Computed values

Formula; Space group; System; Theory; Remark; Result
AgMg2InSe4; Pmn21; -; r2SCAN; -; energy of formation -1.00 eV/atom
stoiberite (Cu5V2O10); -; -; r2SCAN+U; -; "free path beyond which half of the heat is carried at 300 K by the Boltzmann equation in r2SCAN+U 5.0 nm; share of the heat-carrying phonons' scattering that is by four-phonon collisions at 300 K by the Boltzmann equation in r2SCAN+U 24.1 %; share of the lattice thermal conductivity in r2SCAN+U at 300 K that is left in grains of 50 nm 88 %"
tetragonal magnesium gallium aluminum sulfide (MgGaAlS4); I-4; gap: HSE06, wavelength: 193, period: 100, width: 30, height: 200; r2SCAN with the gap of HSE06, with independent particles; -; "film's refractive index n at 193 nm 2.92; film's extinction coefficient k at 193 nm 1.16"
Hf2TiO6; Pbcn; temperature: 300; r2SCAN; -; "lattice thermal conductivity in its best direction at 300 K by the Boltzmann equation in r2SCAN 4.48 W/(m K); mean lattice thermal conductivity with one isotope of each element at 300 K by the Boltzmann equation in r2SCAN 3.88 W/(m K); share of the heat-carrying phonons' scattering that is by four-phonon collisions at 300 K by the Boltzmann equation in r2SCAN 4.0 %; free path beyond which half of the heat is carried at 300 K by the Boltzmann equation in r2SCAN 21.2 nm; lattice thermal conductivity along a at 300 K by the Boltzmann equation in r2SCAN 4.42 W/(m K); lattice thermal conductivity along b at 300 K by the Boltzmann equation in r2SCAN 2.61 W/(m K)"
orthorhombic calcium yttrium silicide (CaYSi2); Pmmn; -; r2SCAN; -; "ratio of the second-greatest to the greatest of the three principal plasma energies 0.35; share of sunlight that a flat surface absorbs 55 %; plasmonic quality −ε1/ε2 at 1064 nm 0.11; reflectance at 1064 nm 60 %; contrast of the reflectance between polarisations at 1064 nm 29 points"
rhombohedral Ta6C3N; R3; (01-15)-oriented surface; r2SCAN+rVV10; -; surface energy 3.41 J/m2
orthorhombic holmium nickel boride (HoNi5B2); Immm; -; phonons alone in r2SCAN, at 300 K; -; mean free path of electrons at 300 K in r2SCAN 7.4 nm
tetragonal intermetallic Sr5ZnTl4; P4/mmm; -; r2SCAN; -; energy of formation -0.44 eV/atom
orthorhombic Y6SbP4; Cmcm; -; r2SCAN+rVV10; the magnetic order is undecided; net moment 0.06 μB/atom
trigonal scandium copper phosphide (ScCu2P2); P-3m1; (10-11)-oriented surface; r2SCAN; -; work function 4.69 eV
tetragonal intermetallic Li2In5; P4/mbm; (110)-oriented surface; r2SCAN; -; work function 3.89 eV
monoclinic hafnium titanium carbide (HfTi5C5); C2/m; -; r2SCAN; -; "density 6.24 g/cm³; energy above competing phases 75 meV/atom; cohesive energy 7.09 eV/atom; states at Fermi level 0.34 per eV per atom"
monoclinic Ag2MgGeO4; Pc; -; r2SCAN; -; volume 13.8 Å³/atom
MgZrO3; R-3; (0001) surface; r2SCAN; -; ionization energy 6.12 eV
BaZn2Sn2; P4/nmm; element: Sn; r2SCAN, calibrated; -; isomer shift of ¹¹⁹Sn 2.06 mm/s
monoclinic CuMnO2; -; temperature: 300; HSE06; -; "share of the heat-carrying phonons' scattering that is by four-phonon collisions at 300 K by the Boltzmann equation in HSE06 13.1 %; free path beyond which half of the heat is carried at 300 K by the Boltzmann equation in HSE06 93.7 nm"